Calculated properties

Calculations on the point defect Os<sub>In</sub> in bixbyite indium sesquioxide [Ia-3] (charge +3, spin 1, on the In site with 6 O at a mean 2.19 Å, about C2 symmetry, nucleus: O with 1 Os at 1.87 Å and 3 In at 2.34 to 2.43 Å, 1.87 Å from the atom with the most spin, mean of 2 alike) with r2SCAN on HSE06 geometries yield a ¹⁷O NQCC of 3.79 MHz and a net spin within the atom's Voronoi cell of 0.144 electrons.

Calculations on the point defect Sb<sub>La</sub> in A-type lanthanum(III) oxide (charge -1, spin 1/2, about Cs symmetry, nucleus: O with 5 La at 2.43 to 2.82 Å, 2.8 Å from the atom with the most spin) with DFT-HSE06 (remark: this charge is never the stable one; the sign means little, as η is near 1) yield a ¹⁷O NQCC of 0.54 MHz and an asymmetry of the EFG tensor of 0.94.

Calculations on the point defect Y<sub>Zr</sub> in baddeleyite (zirconium oxide) (charge 0, spin 1/2, about C1 symmetry, nucleus: O with 2 Zr at 2.17 to 2.19 Å and 1 Y at 2.37 Å, with the most spin) with r2SCAN on HSE06 geometries (remark: a lower, rearranged state exists) yield a ¹⁷O NQCC of -12.1 MHz and a net spin within the atom's Voronoi cell of 0.682 electrons.

With DD-PBE0 on HSE06 geometries, we obtain for a nearest-neighbor W<sub>Hf</sub>–La<sub>Hf</sub> pair in m-hafnium dioxide (charge +2, spin 1/2, about C1 symmetry, nucleus: O with 3 Hf at 2.04 to 2.14 Å, 2.83 Å from the atom with the most spin) (remark: the sign means little, as η is near 1) a ¹⁷O NQCC of 0.67 MHz.